Simulation summary

HISS gives a (0001) film of ScZr3In3 (about 12 Å thick (on the ordered crystal's own axes), with Al for the outermost In) (remark: doubtful: this k-mesh is coarse for a metal) a work function Φ of 3.9 eV.
PBE0 predicts that a neutral Sb-on-As antisite (SbAs) in trigonal ordered AlAs0.25Sb0.75 (space group P3m1, trigonal) (cell size N_atoms = 72) has a computed largest gap near E_F of 1.818 eV and a computed energy separation between the highest filled and lowest empty states of 1.818 eV.
GFN1-xTB (tight binding) gives orthorhombic B8P6SbAs (space group Amm2, orthorhombic) a hole effective mass m_h* harmonically averaged over directions of 0.220 mₑ, an isotropic shear modulus μ (Hill approximation) of 124.8 GPa, a polycrystalline Young's modulus (Hill) of 294.6 GPa, a highest Γ-point phonon frequency of the simulation cell of 776.8 cm^-1, a mixing energy relative to B4P3As and B4P3Sb in the I-42m structure of 4.384 meV/atom and a Poisson's ratio (Voigt–Reuss–Hill average) of 0.181.
r2SCAN gives Co5Pd3 (space group R3m) an atomic volume of 13 A^3/atom.
PET-OMat-S (machine-learned potential) gives hexagonal Y8Ni (space group P-62m, hexagonal) an isotropic shear modulus μ (Hill approximation) of 20.96 GPa, a polycrystalline Young's modulus (Hill) of 53.53 GPa, an elastic tensor component C11 of 66.31 GPa, an elastic tensor component C12 of 30.75 GPa, an elastic tensor component C13 of 24.13 GPa and an elastic tensor component C33 of 69.23 GPa.
PBEsol predicts that orthorhombic Sc5ZrRh6 (space group Cmmm, orthorhombic) has a B_0 of 156 GPa.
r2SCAN gives monoclinic CdPbS2 (space group C2/m, monoclinic) an atomic volume of 23 A^3/atom.
r2SCAN predicts that a neutral vacant Rh site (VRh) in tetragonal Ru3RhAl4 (space group I4/mmm, tetragonal) (cell size N_atoms = 40) has a density of states N(E) averaged over approximately E_F ± 0.4 eV of 0.557 states/eV per atom.
PBEsol+DMFT gives a neutral Zr vacancy (site 2 of 2) in Zr2Ti2CrN5 (space group R3m) (40-atom cell) a maximum dynamically screened moment of a d shell in the paramagnetic state of 2.604 μ_B and a maximum short-time (τ = 0) d-shell moment of 2.904 μ_B.
LDA predicts that a sheet of Ge2Si10H3 (with Cl for the outermost H) has an ionization potential (IP) of 5.7 eV.
HSE06 gives triclinic Fe5Ni (space group P-1, triclinic) a computed bandgap of 0.0 eV.
vdW-DF-C09 predicts that the (101) surface of Y3CBi (space group P4/mbm) (7.9 Å film) (remark: doubtful: it includes the strain energy of another functional's geometry) has a surface energy per unit area of 1.5 J m-2.